First-principles data

Calculations on Arᵢ in tetragonal ZrO₂ with HSE06 (remark: this charge state isn't settled) yield a distance from the Ar atom to its nearest neighbour, O (charge -2) of 2.42 Å.
With HSE06, we obtain for Arᵢ in B-Ta₂O₅ (remark: the guest may have taken a host atom's site; this charge state isn't settled) a distance from the Ar atom to its nearest neighbour, O (charge +3) of 2.54 Å.
Calculations on interstitial Ar in bixbyite In2O3 (space group Ia-3) with r2SCAN (remark: this charge state isn't settled) yield a distance from the Ar atom to its nearest neighbour, O (charge +3) of 2.48 Å and a distance from the Ar atom to its nearest neighbour, O (charge +1) of 2.42 Å.
With r2SCAN, we obtain for Arᵢ in m-HfO₂ a distance from the Ar atom to its nearest neighbour, O (charge -1) of 2.38 Å.
With DD-RSH-CAM, we obtain for interstitial Ar in Si2ON2 (space group Cmc21) (remark: this charge state isn't settled) a distance from the Ar atom to its nearest neighbour, O (charge 0) of 2.55 Å and a distance from the Ar atom to its nearest neighbour, O (charge -2) of 2.55 Å.
Calculations on interstitial Ar in α-SnO (space group P4/nmm) with r²SCAN+rVV10 yield a distance from the Ar atom to its nearest neighbour, O (charge 0) of 2.73 Å.
Calculations on Arᵢ in zircon (ZrSiO₄) with DD-RSH-CAM (remark: this charge state isn't settled) yield a distance from the Ar atom to its nearest neighbour, O (charge 0) of 2.31 Å, a distance from the Ar atom to its nearest neighbour, O (charge -1) of 2.34 Å and a distance from the Ar atom to its nearest neighbour, O (charge -2) of 2.35 Å.